compound; symmetry; theory; formation energy [eV per atom]
LaCuPt2Zn2; Cccm; DFT (PBEsol); -0.65
rhombohedral Zn₂AlGa₃O₈; R3̄m; SevenNet-0 (machine-learned potential); -2.02
monoclinic Ta₁₀SiGe; C2/m; hybrid DFT (HSE06); -0.19
tetragonal Cs₂GeClBr₅; I4mm; PET-OMAD-S+D3(BJ) (machine-learned potential); -1.47